DFT results

- CHOH adsorbed on Ru(10-15) precovered with 1.8 acac per nm², 1.69 nm² cell, acac: acetylacetonate: rev-vdW-DF2 minimum adsorbate–surface C–Ru distance 2.05 Å, C–H bond length in the adsorbate 1.11 Å, C–O bond length in the adsorbate 1.39 Å, O–H bond length in the adsorbate 0.99 Å